Computed values

We ran r²SCAN on the tetragonal La-Zn-In compound La3ZnIn2 (110) surface [P4/mmm, tetragonal] (8.0 Å film) and found that its mean distance to the nearest neighbour is 3.292 Å, its distance between the film's outermost nuclei is 5.371 Å and its shortest distance between two atoms is 3.161 Å.
When a (100) film of TbIr2Ge2 (about 8 Å thick, with Rh for the outermost Ir) is calculated with PBEsol, the mean distance to the nearest neighbour is 2.540 Å, the height between the outermost atoms is 6.630 Å and the distance from a replaced site to the nearest atom of the rest of the film is 2.445 Å.
When the tetragonal La-Rh-Ni-Al compound LaRhNiAl2 (100) surface [P4/nmm, tetragonal] (6.4 Å film) is calculated with r²SCAN, the mean distance to the nearest neighbour is 2.532 Å, the distance between the film's outermost nuclei is 4.634 Å and the shortest distance between two atoms is 2.354 Å.
We ran r²SCAN on a (11-20)-oriented surface of rhombohedral Hf6InN (hafnium indium nitride) [R-3, rhombohedral] (12.6 Å film) and found that its mean distance to the nearest neighbour is 2.303 Å, its distance between the film's outermost nuclei is 11.60 Å and its shortest distance between two atoms is 2.068 Å.
When a (010) film of TiVO4 (about 8 Å thick ({100} on the underlying tetragonal axes), with Se for the outermost O) is calculated with PBEsol, the mean distance to the nearest neighbour is 1.869 Å, the height between the outermost atoms is 8.669 Å and the distance from a replaced site to the nearest atom of the rest of the film is 2.455 Å.
We ran r²SCAN on the tetragonal Ag-Cu compound AgCu4 (101) surface [P4/mmm, tetragonal] (10.6 Å film) and found that its mean distance to the nearest neighbour is 2.497 Å, its distance between the film's outermost nuclei is 10.17 Å and its shortest distance between two atoms is 2.409 Å.
When the orthorhombic Fe-Co-Pt-Ni compound Fe4Co4PtNi (010) surface [Amm2, orthorhombic] (3.6 Å film) is calculated with PBEsol, the mean distance to the nearest neighbour is 2.389 Å, the distance between the film's outermost nuclei is 2.184 Å and the shortest distance between two atoms is 2.325 Å.
We ran r²SCAN on the (101) surface of LaPdBi2 [P4/nmm] (8.4 Å film) and found that its mean distance to the nearest neighbour is 2.897 Å, its distance between the film's outermost nuclei is 8.077 Å and its shortest distance between two atoms is 2.714 Å.